First-principles data

- Si0.5Ge0.5(100)-(2×1), with one H on each dimer atom, then modified (added O: 19.6 per nm²), recoil ejection of OH from the surface, kick along the outward normal to the group OH as a whole, which has 1 O-Si bond to the surface and whose O lies 1.43 Å below the highest atom, 1.22 nm² cell at 0 K: PBEsol on r2SCAN geometries (remark: not checked against measurements) frozen-atom removal energy (to take neutral OH far away with every atom frozen) 6.14 eV
- wet-etch step in which aqueous OH⁻ breaks the Zr-O bond of the ZrO₂ cluster model Zr(OH)₃-OZr(OH)₃, 1 additional explicit water molecule(s), etchant 1 mol/L, hydrolysis pathway: r2SCAN-D4/SMD//B3LYP-D4 (remark: this method missed its lab check; includes the metal's uptake of water; the metal may hold too few waters; with so few waters the separated reactants lie too high, so the etchant seems too reactive; forms with a further bridge, which can be much lower, were left out) Gibbs energy of the reactant complex relative to the separated reactants (25 °C) -93.3 kJ/mol, Gibbs energy of the transition state relative to the separated reactants (Zr-O breaks, 25 °C) -41.3 kJ/mol, Gibbs energy of the product complex relative to the separated reactants (25 °C) -43.7 kJ/mol
- P42/nmc tetragonal Hf₀.₂₅Zr₀.₇₅O₂, Ga on 12.5% of cation sites, compensating O vacancies on 3.12% of O sites, zero stress, one Zr₂₁Hf₇Ga₄O₆₂ special quasirandom structure (SQS): DFT-PBEsol (remark: the same calculation in r2SCAN+rVV10 missed its lab check; the polar phase is strongly distorted; the tetragonal cell is distorted, and is tetragonal only on average) energy relative to the polar Pca21 phase -34.4 meV per formula unit
- EtOH adsorbed on bare diamond(100), with symmetric dimers (2×1), undissociated, 0.99 molecules/nm²: r2SCAN+rVV10 (remark: a lower magnetic state wasn't used; at best metastable, as a reacted form is lower in r2SCAN+rVV10) net Bader charge on the adsorbate 0.01 e, vacuum level shift on adsorption -0.21 eV
- gaseous RhMeCl, name: chloro(methyl)rhodium: binary-encounter-Bethe (BEB) theory on G0W0 levels//ωB97X-D3(BJ) (remark: not checked against measurements) total electron-impact ionization cross section at 70 eV 13.9 Å², total electron-impact ionization cross section at 100 eV 13.4 Å², total electron-impact ionization cross section at 200 eV 10.7 Å², total electron-impact ionization cross section at 500 eV 6.29 Å², total electron-impact ionization cross section at 1000 eV 3.82 Å²
- gaseous Al(allyl)2, name: bis(allyl)aluminium: binary-encounter-Bethe (BEB) theory on G0W0 levels//ωB97X-D3(BJ) (remark: not checked against measurements) total electron-impact ionization cross section at 50 eV 19.8 Å², total electron-impact ionization cross section at 70 eV 20.3 Å², total electron-impact ionization cross section at 100 eV 19.3 Å², total electron-impact ionization cross section at 200 eV 14.8 Å², total electron-impact ionization cross section at 500 eV 8.43 Å², total electron-impact ionization cross section at 1000 eV 5.05 Å²
- zinc-blende GaSb (F-43m), Au on Ga's site: r2SCAN+rVV10 with HSE06 band edges highest stable charge 0.00 e, lowest stable charge -2 e
- β-Si₃N₄(0001) termination carrying 6.0 NH₂ + 6.0 NH per nm², C atom (in a molecule with no bond to the surface; bonded to 2 H, C and Si) of intact adsorbed Si(nPr)(OMe)3, at a coverage of 0.67/nm²: PBEsol ΔSCF on r2SCAN+rVV10 geometries (remark: its lab check passed, but had no case like this) core-level C 1s binding energy (from the vacuum level of the adsorbate-free surface, calibrated to one measured line) 289.05 eV
- transition state of the gas-phase protolysis Pt(CH3)3Cp + N2H4 → Pt(NH2NH)(CH3)3 + CpH, on the singlet surface: ωB97X-D3(BJ) Pt-C distance (breaking bond) 2.48 Å, Pt-C Mayer bond order (breaking bond) 0.54, H-N distance (breaking bond) 1.41 Å, H-N Mayer bond order (breaking bond) 0.29, Pt-N distance (forming bond) 2.12 Å, Pt-N Mayer bond order (forming bond) 0.79
- H-terminated Si(100)-(2×1) (one H per dimer atom), etch step (*Si)2(*SiH)SiF + HF(g) + H2O(g) → (*Si)(*SiH)SiF2 + *SiH + H2O(g) (HF breaking the Si-Si back bond, with H2O as the proton's relay; doped with P; P in place of a subsurface Si, two bonds from the site), 1.18 nm² supercell: HSE06-D3(BJ)//r2SCAN+rVV10 (remark: not checked against measurements; a state is metallic, and so sensitive to the k-mesh; its electronic state is in doubt) co-adsorption energy of both molecules before reaction (negative if bound) -0.83 eV, reaction energy (from the separated reactants to the separated products, at the best site found) -0.65 eV
- V_N defect in the interface region of SiO₂ on GaN(1-100), 4.4 Å from the interface 1 plane, in GaN, coordinated to 4 Ga: hybrid DFT (HSE06) (remark: one site in one model; this method missed its lab check) transition level above valence band of amorphous SiO2 (+1/0) 3.84 eV, transition level below conduction band of amorphous SiO2 (+1/0) 3.64 eV, transition level above valence band of GaN (0/-1) 3.09 eV, transition level below conduction band of GaN (0/-1) 0.12 eV, transition level above valence band of amorphous SiO2 (0/-1) 3.98 eV, transition level below conduction band of amorphous SiO2 (0/-1) 3.49 eV
- (110)-oriented molybdenum with 1.2 × 10¹⁴ hydrogen atoms/cm² added to its bare surface, recoil ejection of MoH from the surface, outward-normal kick to the whole MoH group incl. shared ligands, 10 Mo-Mo and 2 H-Mo bonds to the surface, Mo 1.11 Å below the highest atom, 0.84 nm² cell, 0 K, single trajectory at 7.852 eV recoil: r2SCAN molecular dynamics angle of its flight from the normal (as the Mo comes clear) 7 degrees, kinetic energy of its lateral motion (as the Mo comes clear) 0.00 eV, kinetic energy of the slab (as the Mo comes clear) 0.19 eV, largest displacement in the slab (as the Mo comes clear) 0.50 Å
- amorphous gallium-zinc oxide (5:1 Ga:Zn), Ga atom (with a share of the trapped electrons; neighbours O at 1.86, 1.88 and 1.90 Å; nearest metal Ga at 2.40 Å; 2.78 Å from the defect) at interstitial H (charge -1; as a hydroxyl; nearest metals Ga at 2.5 Å, Ga at 2.8 Å, Ga at 2.8 Å, Ga at 2.8 Å and Zn at 3.2 Å): LAK ΔSCF on r2SCAN geometries (remark: not checked against measurements; a learned potential made the glass; metals trap two of the electrons; without the cell's charged background, about 0.2 eV higher per unit of positive charge) core-level Ga 2p binding-energy shift (relative to its element's mean in the defect-free film) -0.73 eV
- interstitial H near the SiO₂/4H-SiC interfaces on both polar faces (model 3), 2.0 Å into the amorphous SiO₂ from interface 2, the C face, (000-1), of 4H-SiC against SiO₂, bonded to 1 C at charge +1, bonded to 1 C at charge -1: hybrid DFT (HSE06) (remark: one site in one model; a metastable level; includes a wider rearrangement of the stack; its rebonding leaves an atom further out short of a bond; the H stays a proton, with its electrons on the stack's own atoms; its depth differs with its charge; this method missed its lab check; includes rebonding) mass-weighted displacement ΔQ between the charge states (+1/0) 14.0 amu^½ Å
- isolated Pd adatom at the A step of stepped Ir(111) (square microfacet): transition-state theory on r2SCAN+rVV10 (remark: this method missed its lab check on barriers) rate per path of descending the step by a hop (25 °C) 11000 s⁻¹, rate per path of descending the step by a hop (100 °C) 510000 s⁻¹, rate per path of descending the step by a hop (250 °C) 3.9e+07 s⁻¹, rate per path of descending the step by a hop (400 °C) 4.3e+08 s⁻¹
- gaseous Rh(acac)(cod), name: (acetylacetonato)(1,5-cyclooctadiene)rhodium: G0W0@ωB97X-D3(BJ)//ωB97X-D3(BJ) (remark: not checked against measurements) binding energy of occupied level 37 (counted from the highest, with levels of like energy grouped) 25.8 eV, binding energy of occupied level 38 (counted from the highest, with levels of like energy grouped) 31.0 eV